Computed values

Q: What does HSE12s give for the neutral point defect V_P in orthorhombic NiHfP (space group Pnma, no. 62) (24-atom cell)?
A: The electronic density of states near the Fermi level (within about 0.4 eV) is 0.382 states/eV per atom.

Q: What does GGA-PBEsol give for the point defect Al_Ge in tetragonal AgY2Ge2 (space group P4/mbm, no. 127) (1 in 12)?
A: The electronic density of states near the Fermi level (within about 0.4 eV) is 0.492 states/eV per atom.

Task: estimate the HSE result for monoclinic Ti3Zr2Si4 (space group P21/c, no. 14).
Answer: electronic density of states near the Fermi level (within about 0.4 eV) 0.467 states/eV per atom

Task: estimate the optB86b-vdW result for Al substituting for Zn (next to 1 Ge and 4 Zn) in Sr2Zn5Ge3 (space group Cmm2) (1 in 15).
Answer: electronic density of states near the Fermi level (within about 0.4 eV) 0.249 states/eV per atom

Q: What does r²SCAN give for hexagonal Cd2Ca (space group P63/mmc, no. 194)?
A: The electronic density of states near the Fermi level (within about 0.4 eV) is 0.458 states/eV per atom.

Q: What does GGA-PBEsol give for the point defect Zn_Co in cubic Co4IrZr (space group F-43m, no. 216) (1 in 16)?
A: The electronic density of states near the Fermi level (within about 0.4 eV) is 1.244 states/eV per atom, the spin polarisation near the Fermi level is -53.42 %, the total spin magnetic moment of the cell is 21.44 μ_B and the maximum local spin moment is 1.472 μ_B.

Task: estimate the LAK result for the point defect In_Nb in C15 Cr2Nb (1 in 8).
Answer: electronic density of states near the Fermi level (within about 0.4 eV) 0.769 states/eV per atom

Task: estimate the WC result for the point defect Co_Fe (8-fold site) in monoclinic NiFe3 (space group P2/m, no. 10) (16.7% Co).
Answer: electronic density of states near the Fermi level (within about 0.4 eV) 0.979 states/eV per atom, spin polarisation near the Fermi level -45.79 %, total spin magnetic moment of the cell 15.96 μ_B and maximum local spin moment 2.612 μ_B

Q: What does BEEF-vdW give for the point defect Cr_Fe in orthorhombic FeB4 (1 in 8)?
A: The electronic density of states near the Fermi level (within about 0.4 eV) is 0.360 states/eV per atom.

Task: estimate the r²SCAN result for Cr3Se4 (space group P-1).
Answer: electronic density of states near the Fermi level (within about 0.4 eV) 0.256 states/eV per atom and maximum local spin moment 3.338 μ_B
Experimentally, Cr3Se4 (C2/m) has an ordered moment of 4 μB (for Cr, 4.2 K, Cr I site).

Q: What does GGA-PBEsol give for the point defect Cd_Ag in rhombohedral Zn2AgMg4Sr (space group R-3m, no. 166) (1 in 4)?
A: The electronic density of states near the Fermi level (within about 0.4 eV) is 0.425 states/eV per atom.

Q: What does GGA-PBEsol give for Fe2Pd5 (space group C2/c)?
A: The electronic density of states near the Fermi level (within about 0.4 eV) is 0.841 states/eV per atom, the spin polarisation near the Fermi level is -55.15 %, the polycrystalline shear modulus in the Voigt-Reuss-Hill approximation is 61.97 GPa, the Young's modulus E in the Hill approximation is 167.7 GPa, the maximum local spin moment is 3.187 μ_B and the Poisson's ratio (Voigt–Reuss–Hill average) is 0.353.

Task: estimate the optB88-vdW result for the point defect La_Sr in triclinic Ca4Sr4Ba5 (space group P-1, no. 2) (1 in 8).
Answer: electronic density of states near the Fermi level (within about 0.4 eV) 1.513 states/eV per atom

Q: What does GGA-PBEsol give for orthorhombic FeMn3C4 (space group Pmm2, no. 25)?
A: The electronic density of states near the Fermi level (within about 0.4 eV) is 0.750 states/eV per atom, the spin polarisation near the Fermi level is -22.06 %, the polycrystalline shear modulus in the Voigt-Reuss-Hill approximation is 78.36 GPa, the Young's modulus E in the Hill approximation is 214.9 GPa, the largest normal-mode wavenumber at the simulation cell's Brillouin-zone center is 696.5 1/cm and the maximum local spin moment is 1.004 μ_B.

Task: estimate the AM05 result for the point defect Na_Ca in orthorhombic CuCaSrGe2Si (space group Fmmm, no. 69) (1 in 4).
Answer: electronic density of states near the Fermi level (within about 0.4 eV) 0.280 states/eV per atom

Q: What does r²SCAN give for monoclinic Al2TaZr3C2 (space group Cm, no. 8)?
A: The electronic density of states near the Fermi level (within about 0.4 eV) is 0.332 states/eV per atom and the mixing energy relative to Ta2AlC and Zr2AlC in the P63/mmc structure is -13.41 meV per atom.

Q: What does v2-sregTM give for the point defect Fe_Pt (next to 5 Se and 1 Te) in monoclinic ordered TiPtSe3.5Te0.5 (space group Pm, no. 6) (1 in 4)?
A: The electronic density of states near the Fermi level (within about 0.4 eV) is 0.441 states/eV per atom, the spin polarisation near the Fermi level is -14.08 %, the total spin magnetic moment of the cell is 1.739 μ_B and the maximum local spin moment is 1.688 μ_B.

Task: estimate the GGA-PBEsol result for Sc substituting for Ti in Ti2GaC MAX phase (space group P63/mmc) (1 in 16).
Answer: electronic density of states near the Fermi level (within about 0.4 eV) 0.405 states/eV per atom

Q: What does r2SCAN+SOC give for Pb substituting for In (site 3 of 7) in In7N3P3As (space group Cm) (1 in 14)?
A: The electronic density of states near the Fermi level (within about 0.4 eV) is 0.127 states/eV per atom.

Task: estimate the MS0 result for rhombohedral GaMg3 (space group R-3m, no. 166).
Answer: electronic density of states near the Fermi level (within about 0.4 eV) 0.367 states/eV per atom

Task: estimate the DFT-LDA result for the neutral point defect V_Si (site 5 of 11) in monoclinic Ge4Si11C (space group Cm, no. 8) (32-atom cell).
Answer: electronic density of states near the Fermi level (within about 0.4 eV) 0.175 states/eV per atom

Task: estimate the GGA-PBEsol result for the point defect Pb_Sb in monoclinic ZrSbSe (space group C2/m, no. 12) (1 in 10).
Answer: electronic density of states near the Fermi level (within about 0.4 eV) 0.235 states/eV per atom

Task: estimate the SG4 result for a neutral Ga vacancy in CrGa4 (space group Im-3m) (25-atom cell).
Answer: electronic density of states near the Fermi level (within about 0.4 eV) 0.481 states/eV per atom

Q: What does r²SCAN give for the neutral point defect V_Y (site 1 of 2) in tetragonal BiSn5Y8 (space group I-4, no. 82) (28-atom cell)?
A: The electronic density of states near the Fermi level (within about 0.4 eV) is 0.344 states/eV per atom.

Q: What does DFT-LDA give for hexagonal SnNb3S6 (space group P6322, no. 182)?
A: The electronic density of states near the Fermi level (within about 0.4 eV) is 0.345 states/eV per atom.

Q: What does r2SCAN+rVV10 give for the neutral point defect V_Al in tetragonal Al2Mn2LaC (space group P4/mmm, no. 123) (24-atom cell)?
A: The electronic density of states near the Fermi level (within about 0.4 eV) is 0.465 states/eV per atom, the spin polarisation near the Fermi level is 13.56 %, the total spin magnetic moment of the cell is 22.19 μ_B and the maximum local spin moment is 3.046 μ_B.

Task: estimate the OFR2 result for hexagonal CuYCd (space group P-62m, no. 189).
Answer: electronic density of states near the Fermi level (within about 0.4 eV) 0.700 states/eV per atom

Q: What does DFT-LDA give for BaZn2Ga6 (space group P4/mmm) (remark: doubtful)?
A: The electronic density of states near the Fermi level (within about 0.4 eV) is 0.347 states/eV per atom.

Q: What does r²SCAN give for monoclinic Sn5Pd2Mg4 (space group P2/m, no. 10)?
A: The electronic density of states near the Fermi level (within about 0.4 eV) is 0.360 states/eV per atom.

Task: estimate the DFT-LDA result for 4Hb-TaS2.
Answer: electronic density of states near the Fermi level (within about 0.4 eV) 0.526 states/eV per atom

Q: What does r²SCAN give for orthorhombic Ni4La2GeP3 (space group Cmm2, no. 35)?
A: The electronic density of states near the Fermi level (within about 0.4 eV) is 0.507 states/eV per atom.

Task: estimate the GGA-PBEsol result for Pd5AuIn4 (space group P4/mmm).
Answer: electronic density of states near the Fermi level (within about 0.4 eV) 0.342 states/eV per atom